Computed values

Calculations on X1-Er2SiO5 with r²SCAN yield an rms displacement of Er along the a axis at 298 K of 0.067 Å, a u_rms(Er) along b at 298 K of 0.063 Å, a √⟨u_c²⟩ of Er at 298 K of 0.065 Å, an rms displacement of Si along the a axis at 298 K of 0.061 Å, a u_rms(Si) along b at 298 K of 0.059 Å and a √⟨u_c²⟩ of Si at 298 K of 0.062 Å.
With r²SCAN+U+rVV10, we obtain for Cs3W2Cl9 [P6_3/mmc, #194] a √⟨u_c²⟩ of Cs at 298 K of 0.159 Å, a u_rms,⊥c(Cs, 298 K) of 0.154 Å, a √⟨u_c²⟩ of W at 298 K of 0.128 Å, a u_rms,⊥c(W, 298 K) of 0.119 Å, a √⟨u_c²⟩ of Cl at 298 K of 0.150 Å and a u_rms,⊥c(Cl, 298 K) of 0.147 Å.
With r²SCAN+rVV10, we obtain for BaSbBr [P2_1/m, #11] an rms displacement of Ba along the a axis at 298 K of 0.104 Å, a u_rms(Ba) along b at 298 K of 0.101 Å, a √⟨u_c²⟩ of Ba at 298 K of 0.106 Å, an rms displacement of Sb along the a axis at 298 K of 0.106 Å, a u_rms(Sb) along b at 298 K of 0.101 Å and a √⟨u_c²⟩ of Sb at 298 K of 0.109 Å.
With r²SCAN, we obtain for chalcopyrite BeSiN2 [I-42d, #122] a √⟨u_c²⟩ of Be at 298 K of 0.065 Å, a u_rms,⊥c(Be, 298 K) of 0.064 Å, a √⟨u_c²⟩ of Si at 298 K of 0.046 Å, a u_rms,⊥c(Si, 298 K) of 0.048 Å, a √⟨u_c²⟩ of N at 298 K of 0.053 Å and a u_rms,⊥c(N, 298 K) of 0.053 Å.
With r²SCAN, we obtain for Tb3GaO6 [Cmc21] an rms displacement of O along the a axis at 298 K of 0.079 Å, a u_rms(O) along b at 298 K of 0.076 Å and a √⟨u_c²⟩ of O at 298 K of 0.074 Å.
With r²SCAN, we obtain for LiDyO2 [Pnma, #62] an rms displacement of Li along the a axis at 298 K of 0.106 Å, a u_rms(Li) along b at 298 K of 0.141 Å, a √⟨u_c²⟩ of Li at 298 K of 0.093 Å, an rms displacement of Dy along the a axis at 298 K of 0.065 Å, a u_rms(Dy) along b at 298 K of 0.061 Å and a √⟨u_c²⟩ of Dy at 298 K of 0.071 Å.
Calculations on CaCuSi4O10 [P4/ncc, #130] with r²SCAN yield a √⟨u_c²⟩ of O at 298 K of 0.122 Å and a u_rms,⊥c(O, 298 K) of 0.110 Å.
With r²SCAN, we obtain for Ag2HgSiS4 [Pmn2_1, #31] an rms displacement of Si along the a axis at 298 K of 0.105 Å, a u_rms(Si) along b at 298 K of 0.110 Å, a √⟨u_c²⟩ of Si at 298 K of 0.108 Å, an rms displacement of S along the a axis at 298 K of 0.137 Å, a u_rms(S) along b at 298 K of 0.133 Å and a √⟨u_c²⟩ of S at 298 K of 0.130 Å.
Calculations on MoSeCl3 [C2/c, #15] with r²SCAN+U+rVV10 yield an rms displacement of Mo along the a axis at 298 K of 0.120 Å, a u_rms(Mo) along b at 298 K of 0.123 Å, a √⟨u_c²⟩ of Mo at 298 K of 0.107 Å, an rms displacement of Se along the a axis at 298 K of 0.152 Å, a u_rms(Se) along b at 298 K of 0.136 Å and a √⟨u_c²⟩ of Se at 298 K of 0.133 Å.
With r²SCAN, we obtain for PdPtS2 [Pmna] an rms displacement of S along the a axis at 298 K of 0.068 Å, a u_rms(S) along b at 298 K of 0.083 Å and a √⟨u_c²⟩ of S at 298 K of 0.083 Å.
Calculations on Ca3PN [Pnma] with r²SCAN yield an rms displacement of Ca along the a axis at 298 K of 0.102 Å, a u_rms(Ca) along b at 298 K of 0.100 Å, a √⟨u_c²⟩ of Ca at 298 K of 0.101 Å, an rms displacement of P along the a axis at 298 K of 0.106 Å, a u_rms(P) along b at 298 K of 0.100 Å and a √⟨u_c²⟩ of P at 298 K of 0.105 Å.
With r²SCAN+U, we obtain for ScGa2MoO6 [C2/c, #15] an rms displacement of Mo along the a axis at 298 K of 0.062 Å, a u_rms(Mo) along b at 298 K of 0.058 Å, a √⟨u_c²⟩ of Mo at 298 K of 0.055 Å, an rms displacement of O along the a axis at 298 K of 0.081 Å, a u_rms(O) along b at 298 K of 0.077 Å and a √⟨u_c²⟩ of O at 298 K of 0.072 Å.